PBE0-D3(BJ) run on gas-phase reaction RuHBr2 → RuBr + HBr finished: magnitude of the transition state's imaginary frequency = 618 cm-1, Ru-H distance in the transition state (breaking bond) = 2.656 Å, Ru-Br distance in the transition state (breaking bond) = 2.552 Å, Br-H distance in the transition state (forming bond) = 1.446 Å
PBEsol on HSE06 geometries run on α-quartz SiO2 [P3221], Ge on Si's site next to interstitial O, charge -1, spin 1/2, about C1 symmetry, nucleus: O with 1 Si at 1.79 Å, 1 Ge at 1.81 Å and 1 O at 2.04 Å, part of the defect, 2.04 Å from the atom with the most spin finished: isotropic ¹⁷O hyperfine coupling a = -8.28 MHz, axial ¹⁷O hyperfine coupling b (A∥ = a + 2b) = -77.0 MHz, quadrupole coupling eQVzz/h of ¹⁷O = 6.78 MHz, net spin on the atom (in its Voronoi cell) = 0.465 electrons
PBEsol ΔSCF on r²SCAN+rVV10 geometries run on clean Si-Co-Si trilayer-terminated CoSi2(111), O atom (bonded to H and C, and to Si of the surface) of intact adsorbed CF3COOH, coverage 0.91 per nm² (remark: not checked against measurements; at best metastable, as a reacted form is lower) finished: core-level O 1s binding-energy shift (relative to O bonded to H and C in gaseous CF3COOH, after adding the adsorbate-free surface's work function) = -2.46 eV
PBE0-D3(BJ)//ωB97X-D3(BJ) run on the gas-phase dissociation WO2Cl2 → WOCl2 + O (remark: not checked against measurements; a ground state's spin is unsure) finished: bond dissociation energy at 0 K = 6.90 eV
RPBE//rev-vdW-DF2 run on Ru(10-15) slab with adsorbed cyclo[C(CH(CH3)2)CH2CH2CH(CH3)CHCH] (remark: the same calculation in rev-vdW-DF2 missed its lab check) finished: formation energy (against CH4(g) and H2(g)) = 8.84 eV
DD-PBE0 on HSE06 geometries run on diamond cubic silicon, Ge–vacancy pair (Ge(Si)–V(Si)), charge +1, spin 1/2, about Cs symmetry, nucleus: Si with 4 Si at 2.35 to 2.36 Å, 3.84 Å from the atom with the most spin, mean of 2 alike (remark: sensitive to the k-mesh; the isotropic part lacks core polarization) finished: isotropic ²⁹Si hyperfine coupling a = -25.4 MHz, axial ²⁹Si hyperfine coupling b (A∥ = a + 2b) = -4.56 MHz
r²SCAN run on W2N in the amorphous state, without spin (remark: a learned potential made the glass) finished: mean Bader charge of N = -1.51 e, mean Bader charge of W = 0.76 e
r²SCAN+rVV10 run on β-Si3N4(0001) (6.0 NH2/nm², 6.0 NH/nm²), surface N atom (bonded to 2 H and Si, and to Zr of the adsorbate; donating an H bond to N; level with the adsorbate-free surface's top heavy atom) beside intact adsorbed ZrCl4, coverage 0.67 per nm² finished: shortest bond length N-H = 1.02 Å, longest bond length N-H = 1.03 Å, bond length N-Si = 1.80 Å, bond length N-Zr (to the adsorbate) = 2.38 Å, hydrogen-bond length from H to its acceptor (donated to N) = 1.96 Å
PBEsol + spin-orbit coupling + Landauer transport run on Ru at the Σ11 (113)[1-10] symmetric tilt grain boundary in fcc Ir, substituting for Ir, 2.72 solute atoms per nm² (remark: the same calculation in r2SCAN missed its lab check on pure metals' clean boundaries; the solute hardly binds there; the solute's site lies off the boundary plane; may not be converged) finished: specific resistance added to the clean boundary's = 0.020 fΩ m², specific resistance = 0.348 fΩ m², mean electron reflection probability = 40.3 %, Landauer conductance per area = 1.157 ×10¹⁵ S/m²
ωB97M-V without VV10//ωB97X-D3(BJ) run on gaseous HfCl3(NEtMe), name: trichloro(ethylmethylamido)hafnium finished: dipole moment = 3.52 D
r²SCAN + spin-orbit coupling + Boltzmann transport with a constant mean free path run on intermetallic ZrNiGa [P-62m, no. 189], r2SCAN structure (remark: the same calculation in r2SCAN missed its lab check; so anisotropic that a polycrystal's value can lie far from the mean; numerically unsure, as it hardly conducts in one direction) finished: apparent carrier density from the size of the mean Hall coefficient at 295 K = 0.401 ×10²² cm⁻³
HSE06 on r²SCAN geometries run on amorphous InZnO_x (In/Zn = 1/2), H atom (neighbours Zn at 1.64 Å (which has 3 O), In at 2.10 Å (4 O); nearest O at 2.50 and 2.54 Å) with the most spin in its sphere at an O vacancy holding two H (charge +1; as two H on metals; the missing O was bonded to 1 In and 3 Zn; nearest metals Zn at 1.7 Å, In at 1.9 Å, Zn at 2.2 Å, Zn at 2.7 Å and In at 3.2 Å) (remark: a learned potential made the glass; this form is never the stable one in HSE06) finished: net s spin on the atom (in its PAW sphere) = 0.162 electrons
PBEsol on HSE06 geometries run on wurtzite AlN [P63mc], Cl on N's site, charge +1, spin 1/2, about Cs symmetry, nucleus: Al with 4 N at 1.86 to 1.90 Å, 4.91 Å from the atom with the most spin, mean of 2 alike finished: quadrupole coupling eQVzz/h of ²⁷Al = 2.27 MHz, net spin on the atom (in its Voronoi cell) = 0.011 electrons
r²SCAN run on amorphous phase of InGaZnO4 (270 K/ps quench), O atom (bonded to 1 In and 2 Ga; 3.56 Å from the defect) at interstitial H (charge +1; as a hydroxyl; nearest metals Zn at 2.6 Å, Zn at 2.6 Å, Zn at 2.7 Å, In at 2.9 Å and Ga at 3.1 Å) (remark: not checked against measurements; a learned potential made the glass; without the cell's charged background, about 0.2 eV higher per unit of positive charge; with the core hole its sign may differ) finished: initial-state O 1s binding-energy shift (relative to its element's mean in the defect-free film) = -0.14 eV, initial-state O 1s binding-energy shift (relative to the same atom without the defect) = 0.06 eV
RPBE-D3//r²SCAN+rVV10 run on EtOH adsorbed on aminated monoclinic HfO2(001), with 3.8 bridging NH2 and 3.8 bridging OH per nm², coverage 0.95 per nm², intact (remark: not checked against measurements; the surface is metastable, as it has a lower form) finished: adsorption energy (negative if bound) = -0.81 eV
r²SCAN run on PtAl [P213], free-standing 0.95 nm diameter [110] nanowire, 34 atoms per repeat, as Al17Pt17 (remark: this method missed its lab check on elements' work functions; partly reconstructed from the ideal cut) finished: work function = 4.46 eV